Computed values

gas-phase dissociative ionization e⁻ + GeCp(OH) → GeCp⁺ + OH + 2 e⁻ by B2GP-PLYP-D3(BJ)//ωB97X-D3(BJ) (remark: not checked against measurements) => thermochemical threshold energy at 0 K 9.35 eV
(0001) face of β-Si₃N₄ (6.0 NH₂ + 6.0 NH per nm²) after adsorption of 1.3 HCl per nm², surface area of 1.50 nm² per cell by r2SCAN+rVV10 => mean Bader charge (added H bonded to 1 N) 0.45 e, mean H-N bond length (added H bonded to 1 N) 1.035 Å
GeH₂(SiH₃)-SiH₃ + HO₂⁻ reaction in aqueous solution (Ge–Si bond oxidation, SiGe cluster model), etchant conc. 1 M, multistep oxidation, 0 extra explicit H2O by r2SCAN-D4/SMD//B3LYP-D4 (remark: this method missed its lab check; the change with temperature is unreliable; with so few waters the separated reactants lie too high, so the etchant seems too reactive; ωB97M-V's barriers for Ge and SiGe are far above those from measured etch rates) => log10 of the Eyring rate per bond in s⁻¹ (80 °C, 1 mol/L of etchant) 8.1
gas-phase ion-pair formation e⁻ + Ga(acac)2 → Ga(acac)⁺ + acac⁻ + e⁻, acac: acetylacetonato by PBE0-D3(BJ)//ωB97X-D3(BJ) (remark: not checked against measurements) => thermochemical threshold energy at 0 K 7.12 eV
polar orthorhombic (Pca21) HfO2 with Al on 6.25% of the cation sites, compensating vacancies on 1.56% of the O sites and uncompensated vacancies on 1.56% of the O sites, stress-free, one quasi-random Hf30Al2O62 cell, uniform polarization reversal with the polar and spacer layers swapping roles by r2SCAN+rVV10 (remark: this method missed its lab check; real films switch at far lower fields) => intrinsic coercive field from the path's steepest slope (forward) 13.9 MV/cm, intrinsic coercive field from the path's steepest slope (backward) 8.0 MV/cm
Cu2O(100) with 5.6 bridging OH per nm² (a model of copper's native oxide), reaction O-H* + Hf(NMe2)4 → O-Hf(NMe2)3* + HNMe2 (Hf(NMe2)4 = tetrakis(dimethylamido)hafnium) at a full inhibitor layer of 3-hexyne (bound by hexyne + H* → C6H11*; 2.8 per nm²), less one molecule per cell,, 1.43 nm² cell by r2SCAN+rVV10 => reacting H-N distance at the transition state 1.12 Å, reacting Hf-O distance at the transition state 3.03 Å, reacting O-H distance at the transition state 1.40 Å, reacting Hf-N distance at the transition state 2.21 Å
H-terminated Si(100)-(2×1) (one H per dimer atom), band of the rock of CH3 bonded to Al (the 3rd highest in wavenumber of 3 such; one mode per cell) at the reacting site after the step Si-H* + AlMe3 → Si-AlMe2* + CH4, in-plane cell area of 1.2 nm² by r2SCAN+rVV10 (remark: the product may have lower forms) => harmonic wavenumber 529 cm-1, harmonic wavenumber with D in place of H 397 cm-1
low-density amorphous InGaZnO₄ (4.75 g/cm³), Zn atom (bonded to 4 O; 3.79 Å from the defect) at an O vacancy holding one H (charge -1; as H on metal; the missing O was bonded to 1 In, 1 Ga and 1 Zn; nearest metals Zn at 1.6 Å, Ga at 2.0 Å, In at 2.5 Å, Ga at 3.2 Å and Zn at 3.7 Å) by DFT-r2SCAN (remark: not checked against measurements; a learned potential made the glass; metals trap two of the electrons, and in HSE06 such forms are almost never as stable as charge +1; without the cell's charged background, about 0.2 eV higher per unit of positive charge; with the core hole its sign may differ) => initial-state Zn 1s binding-energy shift (relative to its element's mean in the defect-free film) -0.74 eV, initial-state Zn 1s binding-energy shift (relative to the same atom without the defect) -0.13 eV
amorphous HfO₂ film surface with an areal OH density of 6.7/nm², reaction O-H* + Hf(NMe2)4 → O-Hf(NMe2)3* + HNMe2 (Hf(NMe2)4 = tetrakis(dimethylamido)hafnium) at a full inhibitor layer of 1,2,4-triazole (bound by triazole + OH* → C2H2N3* + H2O; 4.2 per nm²), A = 1.19 nm² per cell by r2SCAN+rVV10 (remark: not checked against measurements; a surface atom is drawn up, over an unknown barrier; one patch of a glass that a learned potential made) => reaction energy (from the separated reactants to the adsorbed products) -0.30 eV, reaction energy (from the separated reactants to the separated products) 0.03 eV
P42/nmc-phase HfO₂ whose cation sites are 12.5% Al and whose O sites are 3.12% vacant, the vacancies compensating the dopant, in-plane lattice fixed to the polar phase's (001) plane at +2% biaxial strain, most stable orientation of this phase, one Hf₂₈Al₄O₆₂ special quasirandom structure by DFT (LDA) (remark: the same calculation in r2SCAN+rVV10 missed its lab check; the tetragonal cell is distorted, and is tetragonal only on average) => mean static permittivity (at fixed strain) 27.7, static permittivity normal to the film (at fixed strain, with its fourfold axis in the film's plane) 28.8, lowest principal static permittivity (at fixed strain) 18.7, middle principal static permittivity (at fixed strain) 25.2, highest principal static permittivity (at fixed strain) 39.1
isolated neutral C–Ti diatomic system, pair energy minus the sum of the isolated-atom energies, lowest state found by scalar-relativistic MP2 (remark: not checked against measurements) => interaction energy (1.4 Å apart) -3.508 eV
reaction CH₃NC(CH₃)NC* + O* → CH₂NC(CH₃)NC* + OH* on the Rh(111) surface by harmonic transition-state theory on optB88-vdW//rev-vdW-DF2 (remark: the same calculation in rev-vdW-DF2 missed its lab check on barriers) => log10 of the forward rate constant in s⁻¹ (200 °C, per site at unit coverages) -1.1, log10 of the forward rate constant in s⁻¹ (300 °C, per site at unit coverages) 1.2, log10 of the forward rate constant in s⁻¹ (400 °C, per site at unit coverages) 2.9, log10 of the backward rate constant in s⁻¹ (300 °C, per site at unit coverages) 2.7
low-cristobalite SiO₂(101) (single-silanol coverage: 4.9 nm⁻²), band of the Hf-O stretch of OH bonded to Hf (mixed with the motion of the slab's own bonds; the highest in wavenumber of 3 such; one mode per cell) at the reacting site before the step Hf-O-H* + ZrCl4 → Hf-O-ZrCl3* + HCl (earlier: HfCl4 binds at O-H and loses Cl as HCl, then H2O replaces the grafted group's Cl with OH, releasing HCl (three times)), in-plane cell area of 1.6 nm² by rev-vdW-DF2 (remark: not checked against measurements; less sure, as it couples to atoms that were held) => infrared intensity (per cell, field normal to the surface) 7.9 km/mol
indium zinc oxide (amorphous, 1 In per 1 Zn), In atom (bonded to 5 O; 2.98 Å from the defect) at interstitial H (charge +1; as a hydroxyl; nearest metals Zn at 2.2 Å, Zn at 2.4 Å, Zn at 2.5 Å, In at 2.6 Å and In at 2.7 Å) by DFT-r2SCAN (remark: not checked against measurements; a learned potential made the glass; includes a lasting rearrangement of the glass; without the cell's charged background, about 0.2 eV higher per unit of positive charge; with the core hole its sign may differ) => initial-state In 1s binding-energy shift (relative to its element's mean in the defect-free film) 0.18 eV, initial-state In 1s binding-energy shift (relative to the same atom without the defect) 0.06 eV
Σ17 (334) symmetric grain boundary with tilt axis [11̄0] in fcc-Ag by DFT-PBEsol (remark: the same calculation in r2SCAN missed its lab check; a lower structure may exist; may depend on the cell's size) => grain boundary energy 0.407 J/m²
In-Ga-Zn oxide (amorphous, 1:1:2 metal atomic ratio), metal with the most spin at an O vacancy (charge +1) by LAK on r2SCAN geometries (remark: not checked against measurements; a learned potential made the glass; the isotropic part lacks core polarization; such forms are almost never the stable ones; some sites may ionize in a larger cell) => isotropic ¹¹⁵In hyperfine coupling (mean over 15 sites where that is In) 3137 MHz, isotropic ¹¹⁵In hyperfine coupling (lowest of 15 sites where that is In) 1192 MHz, isotropic ¹¹⁵In hyperfine coupling (highest of 15 sites where that is In) 5407 MHz, scatter (1σ) of the isotropic ¹¹⁵In hyperfine coupling (over 15 sites where that is In) 1293 MHz, isotropic ¹¹⁵In hyperfine coupling (mean over the 9 sites where it's bonded to 4 O) 3265 MHz, isotropic ¹¹⁵In hyperfine coupling (mean over the 3 sites where it's bonded to 5 O) 1698 MHz